{"formula": "YScGa2O6", "sg": "P2_1/c, monoclinic", "xc": "DFT-HSE06", "computed band gap [eV]": 4.0}
{"formula": "trigonal In2S3", "sg": "P-3m1, trigonal", "case": "-1% isotropic strain within the (0001) plane", "xc": "GW (G0W0@LDA)", "computed smallest direct gap [eV]": 1.813, "lab value": "unstrained In2S3 (β, tetragonal, spinel type, I41/amd): smallest direct gap 2.03 eV"}
{"formula": "NaLiTi4O8", "sg": "F-43m", "xc": "RPBE", "net magnetic moment [μB/atom]": 0.1}
{"formula": "In8P5As3", "sg": "Pm", "xc": "DFT-PBE", "volume [Å³/atom]": 28}
{"formula": "TaNbCN", "sg": "P3m1, trigonal", "case": "-0.5% isotropic strain within the (0001) plane", "xc": "DFT-PBEsol", "density of states within about 0.2 eV of the Fermi level [states/eV per atom]": 0.394, "mean Fermi velocity [10⁵ m/s]": 4.575}
{"formula": "Cs2TiWBr6", "sg": "P-3m1, trigonal", "xc": "DFT-PBEsol", "remark": "doubtful", "density of states within about 0.2 eV of the Fermi level [states/eV per atom]": 0.291}
{"formula": "Sc3GaN4", "sg": "Cmmm", "xc": "GW (G0W0@PBE)", "computed smallest direct gap [eV]": 1.435}
{"formula": "Ge2SSe", "sg": "Pmc2_1, orthorhombic", "xc": "DFT (LDA)", "volume [Å³/atom]": 20}